* ZnGdRbSe3 (Cmcm): r2SCAN+rVV10 shear modulus μ 16 GPa, Young's modulus (Y) 41 GPa
* cubic RhSi (P213): r2SCAN meta-GGA shear modulus μ 95 GPa, Young's modulus (Y) 253 GPa
* Mg23Nd6Si (Fm-3m): r2SCAN meta-GGA shear modulus μ 23 GPa, Young's modulus (Y) 58 GPa
* W3PbCs2O12 (P-3c1): r2SCAN meta-GGA shear modulus μ 6 GPa, Young's modulus (Y) 15 GPa